DFT results

F in a subsurface interstitial site below the N-terminated (10-11) face of TaN in the ε phase, 1.2 F atoms/nm², most stable site 2.15 to 4.3 Å deep; BEEF-vdW on rescaled rev-vdW-DF2 geometries (remark: the same calculation in rev-vdW-DF2 missed its lab check on pure metals); E_abs of F (gas ref. HF − 0.5 H2, exothermic negative) 1.63 eV; ΔE vs. F(ads) 4.08 eV